DFT results

Cd3Zn2S4Se in R3m, -1.5% uniaxial strain along [11-20]
functional: DFT (r2SCAN)
remark: without LO-TO splitting
highest optical phonon frequency at Γ: 335 1/cm

orthorhombic Sc₄As₃S in Cmmm, No. 65, (001) in-plane biaxial strain of +2%
functional: DFT (r2SCAN)
remark: without LO-TO splitting
highest optical phonon frequency at Γ: 278 1/cm